First-principles data

compound & symmetry & system & functional & remark & smallest-magnitude principal value of the ²⁷Al hyperfine tensor [MHz] & intermediate-magnitude principal value of the ²⁷Al hyperfine tensor [MHz] & largest-magnitude principal component of A(²⁷Al) [MHz] \\
\hline
wurtzite AlN & P63mc & Ge on N's site, charge +1, spin 1, about Cs symmetry, nucleus: Al with 3 N at 1.84 to 1.87 Å and 1 Ge at 2.32 Å, 2.32 Å from the atom with the most spin, mean of 2 alike & HSE06 & the isotropic part lacks core polarization & 22.6 & 23.2 & 48.0 \\
alpha-Al2O3 & R-3c & La on Al's site, charge +2, spin 1, about C1 symmetry, nucleus: Al with 6 O at 1.78 to 2.07 Å, 2.0 Å from the atom with the most spin, mean of 2 alike & HSE06 & the isotropic part lacks core polarization & -5.98 & -6.46 & -7.11 \\